formula  symmetry  system  method  N(EF) [states/eV per atom]  spin polarization ratio near the Fermi energy [%]
GdCu5  P6/mmm  +2% biaxial strain in the (0001) plane, other dimensions held  LDA+U  0.622  14.51